Simulation summary

* KHBr2 (space group P63/mmc): PBEsol harmonic mean of the directional hole effective masses 1.482 m₀, polycrystalline shear modulus in the Voigt-Reuss-Hill approximation 1.79 GPa, isotropic Young's modulus in the Voigt–Reuss–Hill (VRH) scheme 5.07 GPa, elastic constant C11 11.55 GPa, elastic constant C12 7.69 GPa
* In4TaNb3O16 (space group C2): r2SCAN harmonic mean of the directional hole effective masses 3.194 m₀, InTaO4–InNbO4 mixing energy (C2 endmembers as reference) -0.328 meV atom⁻¹
* InAl4P2As3 (space group Cm): r2SCAN harmonic mean of the directional hole effective masses 0.302 m₀
* Ca5MgTeS5 (space group Cm): SG4 harmonic mean of the directional hole effective masses 0.492 m₀
* Hf3S5Te (space group P31m), atomically thin sheet, 4L: mBEEF harmonic mean of the directional hole effective masses 0.287 m₀
* Ge2BiSb3Te8 (space group Pm): r2SCAN+rVV10 harmonic mean of the directional hole effective masses 0.454 m₀
* germanium monoxide (space group Pca21), atomically thin sheet, layer count 1: LDA harmonic mean of the directional hole effective masses 6.252 m₀
* Hf2ZrSn2S10 (space group Cm): r2SCAN+rVV10 harmonic mean of the directional hole effective masses 0.826 m₀
* indium monoselenide, atomically thin sheet: rSCAN (remark: doubtful) harmonic mean of the directional hole effective masses 3.800 m₀
* ordered Ga0.2Al0.8N (space group Immm): r2SCAN harmonic mean of the directional hole effective masses 0.664 m₀
* Na3Ag2AuC6 (space group C2/m): rev-vdW-DF2 harmonic mean of the directional hole effective masses 0.937 m₀
* CaMgP2TeSe5 (space group P1): r2SCAN+D3(BJ) harmonic mean of the directional hole effective masses 0.995 m₀, CaMgP2Se6–CaMgP2Te6 mixing energy (R3 endmembers as reference) 7.058 meV atom⁻¹